| Compound | Method | Remark | Log10 of the forward rate constant in s⁻¹ (200 °C) | Log10 of the forward rate constant in s⁻¹ (300 °C) | Log10 of the forward rate constant in s⁻¹ (400 °C) | Log10 of the backward rate constant in s⁻¹ (300 °C, per site at unit coverages) |
|---|---|---|---|---|---|---|
| surface reaction CH2CCH_ads → CHCCH_ads + H_ads on single-crystal Ir(100) | harmonic transition-state theory on r²SCAN+rVV10//rev-vdW-DF2 | the same calculation in rev-vdW-DF2 missed its lab check on barriers | 2.0 | 4.0 | 5.4 | 4.4 |